Computed values

Calculations on NaLi2Se3S6 (Imm2) with MS1 (remark: doubtful: it includes the strain energy of another functional's geometry) yield an energy of mixing from NaLi2Se9 and NaLi2S9 in the Imm2 structure of 7.192 meV/atom.
With MS1, we obtain for NaLi2Se8S (Imm2) (remark: doubtful: it includes the strain energy of another functional's geometry) an energy of mixing from NaLi2Se9 and NaLi2S9 in the Imm2 structure of 16.14 meV/atom.